Task: estimate the PET-MAD-S 1.6+D3(BJ) (machine-learned potential) result for Ga4P2AsSb (space group Pmm2, no. 25).
Answer: arithmetic mean of the Voigt and Reuss shear moduli 41.66 GPa, Hill-averaged Young's modulus 103.8 GPa, Hill-averaged Poisson ratio 0.246, empirical Vickers hardness estimate 6.290 GPa, longitudinal wave velocity of the polycrystalline aggregate 4.992 km/s and S-wave velocity of the polycrystalline material 2.898 km/s

Task: estimate the SevenNet-l3i5+D3(BJ) (machine-learned potential) result for LaGaO2S (space group P4mm, no. 99).
Answer: arithmetic mean of the Voigt and Reuss shear moduli 41.96 GPa, Hill-averaged Young's modulus 109.4 GPa, elastic stiffness constant C11 156.5 GPa, elastic stiffness constant C12 90.94 GPa, elastic stiffness constant C13 58.14 GPa and elastic stiffness constant C33 125.2 GPa

Q: What does PBEsol give for K2AuCl4 (space group P4/mmm, no. 123)?
A: The arithmetic mean of the Voigt and Reuss shear moduli is 7.64 GPa, the Hill-averaged Young's modulus is 19.33 GPa, the elastic stiffness constant C11 is 27.43 GPa, the elastic stiffness constant C12 is 8.68 GPa, the elastic stiffness constant C13 is 7.10 GPa and the elastic stiffness constant C33 is 23.47 GPa.

Task: estimate the PET-OMat-S (machine-learned potential) result for Na2Mg2PSb (space group P4mm).
Answer: arithmetic mean of the Voigt and Reuss shear moduli 18.46 GPa, Hill-averaged Young's modulus 46.22 GPa, elastic stiffness constant C11 69.68 GPa, elastic stiffness constant C12 6.04 GPa, elastic stiffness constant C13 17.43 GPa and elastic stiffness constant C33 58.51 GPa

Q: What does HISS give for BeGaB (space group F-43m, no. 216)?
A: The arithmetic mean of the Voigt and Reuss shear moduli is 137.2 GPa, the Hill-averaged Young's modulus is 318.2 GPa, the elastic stiffness constant C11 is 389.2 GPa, the elastic stiffness constant C12 is 38.99 GPa, the elastic stiffness constant C44 is 116.5 GPa and the Hill-averaged Poisson ratio is 0.159.

Q: What does MACE-MPA-0 (machine-learned potential) give for Ti3MoIr2 (space group Cmmm, no. 65)?
A: The arithmetic mean of the Voigt and Reuss shear moduli is 81.84 GPa, the Hill-averaged Young's modulus is 215.8 GPa, the Hill-averaged Poisson ratio is 0.318, the longitudinal wave velocity of the polycrystalline aggregate is 5.183 km/s, the S-wave velocity of the polycrystalline material is 2.676 km/s and the Debye temperature from elastic constants is 360.8 K.

Q: What does PBEsol give for Hg2Zn3Se5 (space group R3m, no. 160)?
A: The arithmetic mean of the Voigt and Reuss shear moduli is 20.58 GPa, the Hill-averaged Young's modulus is 55.18 GPa, the elastic stiffness constant C11 is 86.47 GPa, the elastic stiffness constant C12 is 40.84 GPa, the elastic stiffness constant C13 is 40.16 GPa and the elastic stiffness constant C33 is 106.2 GPa.

Task: estimate the PET-OMat-S (machine-learned potential) result for Rb2NaGaI4 (space group P2/m).
Answer: arithmetic mean of the Voigt and Reuss shear moduli 6.01 GPa, Hill-averaged Young's modulus 15.45 GPa, Hill-averaged Poisson ratio 0.285, longitudinal wave velocity of the polycrystalline aggregate 2.338 km/s, S-wave velocity of the polycrystalline material 1.281 km/s and Debye temperature from elastic constants 120.7 K

Task: estimate the MACE-MPA-0 (machine-learned potential) result for In2Al4N3As3 (space group P3m1).
Answer: arithmetic mean of the Voigt and Reuss shear moduli 32.46 GPa, Hill-averaged Young's modulus 87.30 GPa, elastic stiffness constant C11 123.5 GPa, elastic stiffness constant C12 73.57 GPa, elastic stiffness constant C13 70.86 GPa and elastic stiffness constant C33 173.0 GPa

Task: estimate the PET-MAD-S 1.6 (machine-learned potential) result for Mg2LaCuP3 (space group P6_3/mmc, no. 194).
Answer: arithmetic mean of the Voigt and Reuss shear moduli 27.08 GPa, Hill-averaged Young's modulus 71.30 GPa, elastic stiffness constant C11 112.9 GPa, elastic stiffness constant C12 45.53 GPa, elastic stiffness constant C13 35.01 GPa and elastic stiffness constant C33 125.9 GPa

Q: What does LDA give for Mg4SSe2Te (space group Pmm2, no. 25)?
A: The arithmetic mean of the Voigt and Reuss shear moduli is 14.83 GPa, the Hill-averaged Young's modulus is 40.48 GPa, the Hill-averaged Poisson ratio is 0.364, the longitudinal wave velocity of the polycrystalline aggregate is 4.590 km/s and the S-wave velocity of the polycrystalline material is 2.119 km/s.

Q: What does PBEsol give for SrGa2Se2Te2 (space group Cccm, no. 66)?
A: The arithmetic mean of the Voigt and Reuss shear moduli is 17.72 GPa, the Hill-averaged Young's modulus is 44.42 GPa, the Hill-averaged Poisson ratio is 0.253, the longitudinal wave velocity of the polycrystalline aggregate is 3.216 km/s and the S-wave velocity of the polycrystalline material is 1.849 km/s.

Q: What does PET-MAD-S 1.6 (machine-learned potential) give for LaGeAl3 (space group I4mm)?
A: The arithmetic mean of the Voigt and Reuss shear moduli is 24.80 GPa, the Hill-averaged Young's modulus is 67.42 GPa, the elastic stiffness constant C11 is 109.9 GPa, the elastic stiffness constant C12 is 68.88 GPa, the elastic stiffness constant C13 is 61.56 GPa and the elastic stiffness constant C33 is 116.2 GPa.

Task: estimate the rVV10 result for Pt2Br5ClI2 (space group Cm, no. 8).
Answer: arithmetic mean of the Voigt and Reuss shear moduli 12.76 GPa, Hill-averaged Young's modulus 33.33 GPa, maximum zone-centre phonon frequency ω_max of the modelled cell 240.9 cm⁻¹, E_mix (ref. PtCl3I and PtBr3I, both C2/m) 5.98 meV/atom and Hill-averaged Poisson ratio 0.305

Task: estimate the SevenNet-l3i5 (machine-learned potential) result for K3RbAu2P2 (space group Pm, no. 6).
Answer: arithmetic mean of the Voigt and Reuss shear moduli 7.50 GPa, Hill-averaged Young's modulus 19.81 GPa, maximum zone-centre phonon frequency ω_max of the modelled cell 300.7 cm⁻¹, Hill-averaged Poisson ratio 0.321, longitudinal wave velocity of the polycrystalline aggregate 2.504 km/s and S-wave velocity of the polycrystalline material 1.285 km/s

Task: estimate the PET-OMAD-S+D3(BJ) (machine-learned potential) result for HgHI (space group P1, no. 1).
Answer: arithmetic mean of the Voigt and Reuss shear moduli 4.88 GPa, Hill-averaged Young's modulus 12.96 GPa, Hill-averaged Poisson ratio 0.328, longitudinal wave velocity of the polycrystalline aggregate 1.647 km/s, S-wave velocity of the polycrystalline material 0.834 km/s and Debye temperature from elastic constants 94.05 K